Simulation summary

- Ni<sub>7</sub>Sc<sub>3</sub>B<sub>2</sub> (10-14) (space group R-3m), spin-restricted: r2SCAN work function Φ 3.75 eV
- MgSrCs<sub>2</sub>F<sub>6</sub> (210) (space group Pm-3m): r²SCAN+rVV10 surface energy σ 0.58 J m-2
- W<sub>4</sub>In<sub>3</sub>Se<sub>11</sub> (space group P-3): vdW-DF3-opt2 V/N 23.7 Å³ per atom
- ordered Rb<sub>0.5</sub>Na<sub>0.5</sub>SnOF<sub>3</sub> (space group Pnma): HSE06 enthalpy of formation -2.46 eV per atom
- In<sub>6</sub>Hg<sub>3</sub>AuAg<sub>18</sub> (0001) (space group P6<sub>3</sub>/m): RPBE (remark: relaxed again to a volume 8% larger than its try's) E<sub>ad</sub> of S using RPBE -0.44 eV
- ZrCuKSe<sub>3</sub> (space group Cmcm): PBEsol V/N 23.5 Å³ per atom
- Ba<sub>20</sub>OTe<sub>19</sub> (space group P-1): r2SCAN K<sub>0</sub> 28 GPa
- Hf<sub>3</sub>NaN<sub>4</sub> (0001) (space group R-3m), slab: large: r2SCAN energy of adsorption of CO (r²SCAN meta-GGA) -0.49 eV
- ordered Hf<sub>0.5</sub>Ti<sub>0.5</sub>O<sub>2</sub> (space group I4<sub>1</sub>/amd): DD-r²SCANH with spin-orbit coupling DD-r²SCANH direct–fundamental gap difference E<sub>g</sub>,dir − E<sub>g</sub> 0.00 eV
- Mg2Ti7O2N7 (space group I4/mmm): r²SCAN+rVV10 density ρ 5.03 g cm⁻³, decomposition energy ΔE<sub>d</sub> (compound minus competing phases) 31 meV/atom, cohesive energy E<sub>c</sub> 6.51 eV per atom, electronic DOS g(E<sub>F</sub>) 0.32 per eV per atom
- Hf<sub>4</sub>N<sub>5</sub> (0001) (space group R-3m): r2SCAN (remark: on (0001), O next to Hf, H to N) r2SCAN dissociative adsorption energy of H<sub>2</sub>O (adjacent fragments) -1.48 eV
- PtGeSe<sub>4</sub> (space group P2/m): r²SCAN+D4 V/N 22.4 Å³ per atom
- Co<sub>8</sub>FeTa<sub>3</sub> (space group C2/m): r2SCAN max. atomic moment 2.37 Bohr magnetons, net magnetization 0.53 T, absolute value of the spin polarization at E<sub>F</sub> 92 %, FM stabilisation energy against the most favourable competing order 13 meV per magnetic atom
- BiPb<sub>6</sub>Ba (space group Fm-3m): r²SCAN+rVV10 V/N 32.1 Å³ per atom
- YZrRe3Os (space group R3m), (11-20) surface: r2SCAN surface energy σ 2.55 J m-2
- Mo<sub>9</sub>O<sub>23</sub>F<sub>8</sub> (010) (space group Cm): r²SCAN+U+rVV10 surface energy σ 0.54 J m-2